Simulation summary

At the r²SCAN+rVV10 level, the ligand transfer F* + TiCl4 → Cl* + TiFCl3, which hands Cl to a top In atom (originally bonded to 3 O and 3 F) on fluorinated bixbyite In2O3(111) with 3.4 F/nm² (1.78 nm² cell) (remark: the saddle may be that of another motion) shows a Bader charge on the reacting In atom in the transition state of 1.97 e, a Bader charge on the reacting F atom in the transition state of -0.77 e, a Bader charge on the reacting Ti atom in the transition state of 2.12 e and a Bader charge on the reacting Cl atom in the transition state of -0.57 e.
According to r²SCAN+rVV10, the reaction GaCl(g) + H* → GaHCl* (insertion in a surface bond) at a surface In atom on H-covered InN(0001) surface (H on three top atoms in four, 1.30 nm² cell) has a Bader charge on the reacting In atom in the transition state of 1.40 e, a Bader charge on the reacting H atom in the transition state of -0.33 e and a Bader charge on the reacting Ga atom in the transition state of 0.76 e.
According to r²SCAN+rVV10, the reaction O-InMe2* + glycol → O-InMe(OCH2CH2OH)* + CH4 (co-reactant's ligand exchange; following O-H* + InMe3 → O-InMe2* + CH4; the grafted In is bonded to one O and one OH of the surface) on OH-terminated α-cristobalite SiO2(101) with 4.9 OH nm⁻² as single silanols (1.63 nm² cell) (remark: charges from the smooth valence density) has a net Bader charge of the reacting In at the TS of 1.62 e and a net Bader charge of the reacting C at the TS of -0.41 e.